r²SCAN+rVV10 gives Ba6Te3SCl2 (C2/m) a mean Bader atomic volume of barium of 30.0 Å³, a mean Bader atomic volume of tellurium of 52.4 Å³, a mean Bader atomic volume of sulfur of 38.3 Å³ and a mean Bader atomic volume of chlorine of 34.6 Å³.